Computed values

AlInGa2S6 (R3) (+3% uniaxial strain along [11-20]) was studied in PBEsol0, where its calculated smallest direct gap equals 2.832 eV.
selenium tetrabromide (SeBr4) (P2_12_12_1, no. 19) was studied in PBE+D3(BJ), where its calculated smallest direct gap equals 1.475 eV.
Li4SrSe2I2 (P4/mmm) was studied in DFT (PBE), where its calculated smallest direct gap equals 2.078 eV.
AlB5N6 (P-62m, no. 189) was studied in GW (G₀W₀@PBE), where its calculated smallest direct gap equals 5.428 eV.
GaInO3 (P6_3/mmc, no. 194) was studied in GW (G₀W₀@PBEsol), where its calculated smallest direct gap equals 2.721 eV. When GaInO3 (β-Ga2O3 type, C2/m) is measured, the band gap is 3.3 eV (approximate).
Within HSE06+D3(BJ), Bi2TaPO8 (Cm, no. 8) is found to have a calculated smallest direct gap of 4.365 eV.
Within rev-vdW-DF2, antimony triiodide (SbI3) (P6_3, no. 173) is found to have a calculated smallest direct gap of 1.415 eV. In experiments on SbI3 (R-3), the band gap is 2.3 eV.
Within HSEsol, cadmium sulphide (CdS) (P6_3mc, no. 186) (on the lattice of CdSe) is found to have a calculated smallest direct gap of 1.642 eV. In experiments on unstrained CdS (P63mc), the band gap is 2.4 eV (295 K).
HfTi3O8 (Cmmm) (+1.5% biaxial strain in the (010) plane, other dimensions held) was studied in GFN1-xTB (tight binding), where its calculated smallest direct gap equals 1.464 eV.
Within hybrid DFT (HSE06), In4HfGeSi2O14 (Cm, no. 8) is found to have a calculated smallest direct gap of 4.295 eV.
CaZnC2O6 (R-3) was studied in DFT (r2SCAN), where its calculated smallest direct gap equals 5.623 eV.
Pb2OFCl (Cmme) was studied in HSE06@PBE, where its calculated smallest direct gap equals 3.715 eV.
NaSbSe2 (R-3m) was studied in DFT (PBE), where its calculated smallest direct gap equals 0.944 eV. Experimentally, NaSbSe2 (Fm-3m) has a band gap of 1.3 eV (298 K, approximate).
Within DFT-LDA, Ga2AlAs3 (P3m1, no. 156) is found to have a calculated smallest direct gap of 0.777 eV.
A freestanding sheet of indium(III) chloride (InCl3) (on the lattice of InBr3) was studied in PBE0@PBE, where its calculated smallest direct gap equals 5.819 eV.
Within PBE0@PBE, NaMgAs (P4/nmm) (+2.4% biaxial strain in the (001) plane, other dimensions held) is found to have a calculated smallest direct gap of 2.106 eV.